First-principles data

DFT (PBEsol) predicts that VPd$_{3}$ (space group P6$_{3}$/mmc, no. 194) has an electronic DOS in a window of about ±0.4 eV centered on the Fermi energy of 0.931 states/eV per atom, a spin polarization near the Fermi level of 45.74 % and a maximum site-projected spin moment of 0.962 Bohr magnetons.

SCAN gives WMoS$_{2}$Te$_{2}$ (space group P2$_{1}$/m, no. 11) an electronic DOS in a window of about ±0.4 eV centered on the Fermi energy of 0.287 states/eV per atom.

DFT (PBEsol) gives a substitutional Li impurity at the Ti site in β-Ti$_{3}$Au (space group Pm$\bar{3}$n, no. 223) (1 in 24) an electronic DOS in a window of about ±0.4 eV centered on the Fermi energy of 1.109 states/eV per atom.

DFT (r2SCAN) gives a neutral La-site vacancy (12-fold site) in La$_{2}$Ag$_{2}$Sn$_{3}$ (space group P2$_{1}$/m, no. 11) (28-atom cell) an electronic DOS in a window of about ±0.4 eV centered on the Fermi energy of 0.354 states/eV per atom.

TPSS predicts that Ga substituting for Ir in IrO2 (space group P42/mnm) (1 in 8) has an electronic DOS in a window of about ±0.4 eV centered on the Fermi energy of 0.458 states/eV per atom.

DFT (r2SCAN) gives a substitutional W impurity at the Zr site (12-fold site) in Zr$_{3}$Cu$_{4}$Si$_{4}$ (space group C2/m, no. 12) (1 in 9) an electronic DOS in a window of about ±0.4 eV centered on the Fermi energy of 0.402 states/eV per atom.

DFT (LDA) gives NbVF$_{6}$ (space group Fm$\bar{3}$m, no. 225) (remark: not the ground state) an electronic DOS in a window of about ±0.4 eV centered on the Fermi energy of 0.709 states/eV per atom, a spin polarization near the Fermi level of -24.54 % and a maximum site-projected spin moment of 2.158 Bohr magnetons.

r2SCAN+SOC gives CaSc$_{4}$Se$_{5}$ (space group C2/m, no. 12) an electronic DOS in a window of about ±0.4 eV centered on the Fermi energy of 0.480 states/eV per atom.

hybrid DFT (HSE06) predicts that neutral antisite La on the Y sublattice in La$_{3}$Y$_{2}$Sn$_{3}$ (space group P6$_{3}$/mcm, no. 193) (32-atom cell) has an electronic DOS in a window of about ±0.4 eV centered on the Fermi energy of 0.689 states/eV per atom.

vdW-DF3-opt2 gives a substitutional N impurity at the B site in AlB2-type scandium diboride (1 in 16) an electronic DOS in a window of about ±0.4 eV centered on the Fermi energy of 0.282 states/eV per atom.

LDA+SOC gives Ti$_{4}$Ge$_{2}$AlPb (space group P2/m, no. 10) an electronic DOS in a window of about ±0.4 eV centered on the Fermi energy of 0.611 states/eV per atom.

DFT (LDA) predicts that a substitutional vanadium impurity at the Ta site (site 1 of 2) in HfTa$_{3}$C$_{4}$ (space group I4/mmm, no. 139) (1 in 12) has an electronic DOS in a window of about ±0.4 eV centered on the Fermi energy of 0.308 states/eV per atom.

hybrid DFT (HSE06) predicts that a neutral Si-site vacancy (8-fold site) in SrRh$_{4}$Si$_{3}$ (space group P4/mmm, no. 123) (32-atom cell) has an electronic DOS in a window of about ±0.4 eV centered on the Fermi energy of 0.299 states/eV per atom.

DFT (PBEsol) predicts that FeMn$_{5}$Pt$_{4}$ (space group Amm2, no. 38) (remark: doubtful) has an electronic DOS in a window of about ±0.4 eV centered on the Fermi energy of 0.866 states/eV per atom, a spin polarization near the Fermi level of 21.65 % and a maximum site-projected spin moment of 3.669 Bohr magnetons.

DFT (r2SCAN) gives a substitutional Ni impurity at the Cu site in Pt$_{7}$Cu$_{2}$ (space group P$\bar{3}$1m, no. 162) (1 in 6) (remark: doubtful) an electronic DOS in a window of about ±0.4 eV centered on the Fermi energy of 0.992 states/eV per atom, a net μ$_{spin}$ per cell of 2.11 Bohr magnetons and a maximum site-projected spin moment of 1.267 Bohr magnetons.

rVV10 gives a substitutional Mo impurity at the Hf site in HfRhNiZn (space group I$\bar{4}$m2, no. 119) (1 in 8) an electronic DOS in a window of about ±0.4 eV centered on the Fermi energy of 0.452 states/eV per atom.

r2SCAN+SOC gives Pt10PbGeP2 (space group I4/mmm) an electronic DOS in a window of about ±0.4 eV centered on the Fermi energy of 0.395 states/eV per atom.

DFT (r2SCAN) predicts that a substitutional Pt impurity at the Fe site in L12 Fe$_{3}$Ga (space group Pm$\bar{3}$m, no. 221) (8.33% Pt) has an electronic DOS in a window of about ±0.4 eV centered on the Fermi energy of 0.465 states/eV per atom, a spin polarization near the Fermi level of -37.16 %, a net μ$_{spin}$ per cell of 27.83 Bohr magnetons and a maximum site-projected spin moment of 2.720 Bohr magnetons.

DFT (PBEsol) predicts that Au substituting for V in L10 VIr (space group P4/mmm) (1 in 16) has an electronic DOS in a window of about ±0.4 eV centered on the Fermi energy of 1.042 states/eV per atom.

DFT (LDA) predicts that a substitutional Y impurity at the Zr site in Be$_{17}$Zr$_{2}$ (space group R$\bar{3}$m, no. 166) (1 in 4) has an electronic DOS in a window of about ±0.4 eV centered on the Fermi energy of 0.161 states/eV per atom.

HSEsol predicts that HfTiTe$_{4}$ (space group P2/m, no. 10) has an electronic DOS in a window of about ±0.4 eV centered on the Fermi energy of 0.254 states/eV per atom.

LAK gives In3GaSb4 (space group Pm-3m) an electronic DOS in a window of about ±0.4 eV centered on the Fermi energy of 0.543 states/eV per atom.

WC predicts that La$_{2}$Ni$_{2}$Pd$_{4}$B (space group I4/mmm, no. 139) has an electronic DOS in a window of about ±0.4 eV centered on the Fermi energy of 0.412 states/eV per atom.

rVV10 predicts that Pt$_{4}$S$_{2}$Se$_{3}$Te$_{3}$ (space group P1, no. 1) has an electronic DOS in a window of about ±0.4 eV centered on the Fermi energy of 0.352 states/eV per atom.